DFT results

LaZr₄Se₈ in #166, tellurium substituting for selenium (3-fold site), substituted fraction x = 1/16 by DFT-PBEsol => DOS within ~0.4 eV of E_F 0.411 states/eV per atom
isoferroplatinum (FePt₃), magnesium substituting for iron, substituted fraction x = 1/8 by DFT (LDA) (remark: not the ground state) => DOS within ~0.4 eV of E_F 1.020 states/eV per atom, spin polarisation in the vicinity of the Fermi level -32.55 %, net μ_spin per cell 28.94 μ_B, highest spin moment of any atom 3.155 μ_B
TaCo4Ag in F-43m, neutral Ta vacancy, 24-atom cell by DFT-HSE06 => DOS within ~0.4 eV of E_F 0.356 states/eV per atom, spin polarisation in the vicinity of the Fermi level -18.98 %, net μ_spin per cell 28.01 μ_B, highest spin moment of any atom 2.046 μ_B
Hf3PTe3 in P21/m by DFT-HSE06 => DOS within ~0.4 eV of E_F 0.290 states/eV per atom
In₃AlN₃P in #156, oxygen substituting for nitrogen (next to 1 Al), substituted fraction x = 1/12 by optPBE-vdW => DOS within ~0.4 eV of E_F 0.116 states/eV per atom
Sc₂Rh₅B₂Ge in #127, arsenic substituting for germanium, substituted fraction x = 1/4 by HSEsol => DOS within ~0.4 eV of E_F 0.177 states/eV per atom
Ba2ZrCrO6 in I4/mmm, neutral Cr interstitial, 30-atom cell by r²SCAN-L => DOS within ~0.4 eV of E_F 0.258 states/eV per atom, spin polarisation in the vicinity of the Fermi level 99.99 %, net μ_spin per cell 12 μ_B, highest spin moment of any atom 3.371 μ_B
BaScP in P4/nmm, neutral Sc vacancy, 24-atom cell by DFT-HSE06 => DOS within ~0.4 eV of E_F 0.665 states/eV per atom
Ti5C3P2 in R-3m, neutral Ti vacancy (site 3 of 3), 40-atom cell by HSE12 => DOS within ~0.4 eV of E_F 0.281 states/eV per atom
Ca₂PdAu in #65 by DFT-r2SCAN => DOS within ~0.4 eV of E_F 0.436 states/eV per atom, Hill shear modulus 24.98 GPa, Hill-averaged Young's modulus 65.42 GPa, ν (Hill average) 0.309, polycrystalline longitudinal sound velocity 3.578 km/s, polycrystalline shear wave velocity 1.880 km/s
Si₆C in #160, sulfur substituting for carbon (site 1 of 2), substituted fraction x = 1/8 by HISS => DOS within ~0.4 eV of E_F 0.011 states/eV per atom
Co2AlGe in Fm-3m by DFT-r2SCAN => DOS within ~0.4 eV of E_F 0.307 states/eV per atom, spin polarisation in the vicinity of the Fermi level 37.19 %, highest spin moment of any atom 0.802 μ_B
ordered W₀.₅Mo₁.₅C in #3, neutral native molybdenum interstitial, 24-atom supercell by DFT (LDA) => DOS within ~0.4 eV of E_F 0.532 states/eV per atom
Ti3B4 in Immm by OFR2 => DOS within ~0.4 eV of E_F 0.387 states/eV per atom
Al₃N₂As in #156, neutral aluminum vacancy defect (site 6 of 6), 36-atom supercell by DFT-PBEsol => DOS within ~0.4 eV of E_F 0.122 states/eV per atom
NiAg₂Cu₅ in #47, lithium substituting for copper (next to 2 Ag and 10 Cu), substituted fraction x = 1/20 by DFT-PBEsol => DOS within ~0.4 eV of E_F 0.449 states/eV per atom
UReB₃ in #194, strontium substituting for uranium, substituted fraction x = 1/6 by r²SCAN+SOC => DOS within ~0.4 eV of E_F 0.514 states/eV per atom
TiRh₃ in #221, yttrium substituting for rhodium, substituted fraction x = 1/24 by OFR2 => DOS within ~0.4 eV of E_F 0.848 states/eV per atom
Sr₃In₇Ga₄ in #2, cadmium substituting for indium (5-fold site), substituted fraction x = 1/14 by DFT-HSE06 => DOS within ~0.4 eV of E_F 0.314 states/eV per atom
La₆CoTe₂ in #157, neutral lanthanum vacancy defect (14-fold site), 27-atom supercell by DFT-HSE06 => DOS within ~0.4 eV of E_F 0.760 states/eV per atom
Ba3Ga2Al3 in P63/mmc, In substituting for Ga, 1 in 8 by DFT (LDA) => DOS within ~0.4 eV of E_F 0.493 states/eV per atom
ZrWMo₂S₈ in #187 by r²SCAN+rVV10 => DOS within ~0.4 eV of E_F 0.137 states/eV per atom
Ba₃SnN in #194, neutral tin vacancy defect, 30-atom supercell by DFT-PBEsol => DOS within ~0.4 eV of E_F 0.676 states/eV per atom
Yb2Ni12P7 in P-6 by r²SCAN+SOC (remark: doubtful: the average over energy may be far from the value at the Fermi level itself, and can even change the other way) => DOS within ~0.4 eV of E_F 1.237 states/eV per atom